Calculated properties

crystal & symmetry & method & result \\
\hline
Cu2MgTiSe4 & I-42m & r²SCAN & in-plane (ab) electron effective mass 1.4 m_0; electron effective mass along c 0.63 m_0 \\
Cs3NaCr2Br9 & P-3m1 & r2SCAN+U+rVV10 & in-plane (ab) electron effective mass 0.45 m_0; electron effective mass along c 0.63 m_0 \\
RbCuTe & C2/m & r2SCAN+rVV10 & effective mass mn* for electrons 20° away from [101] 0.20 m_0; electron effective mass along b 0.23 m_0; effective mass mn* for electrons 21° away from [10−1] 0.33 m_0 \\
Si2NCl5 & P21/c & r2SCAN+rVV10 & effective electron mass at 21° to the a direction 0.58 m_0; electron effective mass along b 0.62 m_0; effective electron mass at 21° to the ab-plane normal 0.87 m_0 \\
RbNa2LiH4 & Cmcm & r²SCAN & electron effective mass along b 0.52 m_0; electron m* (∥ a) 0.67 m_0; electron effective mass along c 0.77 m_0 \\
KMnVBr6 & C2/c & r2SCAN+U+rVV10 & electron m* (∥ a) 4.1 m_0; electron effective mass along b 7.4 m_0 \\
Cs2Al2As2O7 & Imm2 & r²SCAN & electron m* (∥ a) 0.58 m_0; electron effective mass along b 1.1 m_0; electron effective mass along c 2.4 m_0 \\
Rb2PdI3Br & Amm2 & r2SCAN+rVV10 & electron effective mass along b 0.42 m_0; electron effective mass along c 0.52 m_0; electron m* (∥ a) 6.0 m_0 \\
Rb2MnU3O11 & R-3c & r2SCAN+U & in-plane (ab) electron effective mass 44 m_0 \\
KP4N7 & Pnma & r²SCAN & electron effective mass along c 0.58 m_0; electron m* (∥ a) 1.1 m_0; electron effective mass along b 1.2 m_0 \\
La2HfO5 & Pnma & r²SCAN & electron m* (∥ a) 1.0 m_0; electron effective mass along b 2.8 m_0; electron effective mass along c 11 m_0 \\
antimony orthophosphate & Pnma & r2SCAN+rVV10 & electron effective mass along c 1.2 m_0; electron m* (∥ a) 2.1 m_0; electron effective mass along b 2.5 m_0 \\
BaAg2AlF8 & P-1 & r²SCAN & electron m* at 7° relative to the c axis 3.6 m_0; effective electron mass at 2° to the b* axis 11 m_0; effective electron mass at 3° to the a direction 46 m_0 \\
Er2Be2GeO7 & P-42_1m & r²SCAN & in-plane (ab) electron effective mass 0.45 m_0; electron effective mass along c 0.58 m_0 \\
Na2NpMoO6 & P2_1/c & r²SCAN & effective mass mn* for electrons 10° away from [10−1] 0.96 m_0; electron effective mass along b 1.0 m_0; effective electron mass at 26° to the ab-plane normal 1.2 m_0 \\
LiTl2CuS2 & Ibam & r2SCAN+rVV10 & electron m* (∥ a) 0.19 m_0; electron effective mass along b 0.38 m_0; electron effective mass along c 0.66 m_0 \\
UO2Cl & Cmcm & r2SCAN+rVV10 & electron m* (∥ a) 8.8 m_0; electron effective mass along c 17 m_0 \\
C12H10Cu3I3N6 & P-1 & r2SCAN+rVV10 & effective mass mn* for electrons 15° away from [1−10] 4.1 m_0; effective mass mn* for electrons 21° away from [111] 8.2 m_0; effective mass mn* for electrons 21° away from [11−1] 30 m_0 \\
Sm3NS3 & Pnma & r²SCAN & electron effective mass along b 0.30 m_0; electron effective mass along c 0.86 m_0; electron m* (∥ a) 1.1 m_0 \\
C19H24N4O2 & P1 & r2SCAN+rVV10 & electron m* (∥ a) 0.93 m_0; effective electron mass at 15° to the b* axis 22 m_0; electron m* at 15° relative to the c axis 29 m_0 \\
C10H13ClN2O4 & P2_1 & r2SCAN+rVV10 & electron effective mass along b 5.4 m_0; electron m* (∥ a) 12 m_0 \\
Pr4CuO7 & C2/m & r²SCAN & electron effective mass along b 0.61 m_0; effective electron mass at 2° to the a direction 11 m_0 \\
LiAgAl2Te4 & I-4 & r2SCAN+rVV10 & in-plane (ab) electron effective mass 0.24 m_0; electron effective mass along c 0.64 m_0 \\
ordered K1.5Na0.5S & Ibam & r2SCAN+rVV10 & electron m* (∥ a) 0.33 m_0; electron effective mass along b 0.35 m_0; electron effective mass along c 0.36 m_0 \\
C13H13NO2 & P2_1 & r2SCAN+rVV10 & electron effective mass along b 0.91 m_0; effective electron mass at 21° to the a direction 4.5 m_0; effective mass mn* for electrons 4° away from [101] 12 m_0 \\
Ag2TeS3 & Cc & r²SCAN & electron effective mass along b 0.52 m_0; electron mass in a direction 14° away from the perpendicular to the b–c plane 0.56 m_0; electron m* at 14° relative to the c axis 1.1 m_0 \\
Na4NpO4 & C2/m & r²SCAN & electron effective mass along b 0.70 m_0; effective electron mass at 10° to the a direction 0.75 m_0; effective electron mass at 10° to the ab-plane normal 1.1 m_0 \\
Cs3Rb2KH6 & C2/m & r2SCAN+rVV10 & effective mass mn* for electrons 18° away from [10−1] 0.66 m_0; effective mass of electrons in the plane perpendicular to that direction 0.46 m_0 \\
Li2TlPSe4 & I-42m & r2SCAN+rVV10 & in-plane (ab) electron effective mass 0.94 m_0; electron effective mass along c 1.6 m_0 \\
Cs5Nb2S4Cl9 & Immm & r2SCAN+rVV10 & electron m* (∥ a) 1.9 m_0 \\
Rb2BeHfSe4 & Fddd & r2SCAN+rVV10 & electron m* (∥ a) 0.82 m_0; electron effective mass along b 1.0 m_0; electron effective mass along c 2.1 m_0 \\
KAg5Cl6 & C2/m & r²SCAN & electron effective mass along b 0.35 m_0; effective mass of electrons in the plane perpendicular to that direction 0.33 m_0 \\